[ωB97M-V/SMD//B3LYP-D4 with no outer waters] [NbF₅(OH)]⁻ anion in water, octahedral structure, 2S + 1 = 1: lowest Wiberg bond order from Nb to F = 0.61, highest Wiberg bond order from Nb to F = 0.67, Wiberg bond order from Nb to hydroxide = 1.06
[ωB97M-V/SMD//B3LYP-D4 with no outer waters] [NbOF₄(OH)]²⁻(aq), octahedral structure, 2S + 1 = 1: lowest Wiberg bond order from Nb to F = 0.38, highest Wiberg bond order from Nb to F = 0.56, Wiberg bond order from Nb to oxo = 1.67, Wiberg bond order from Nb to hydroxide = 0.75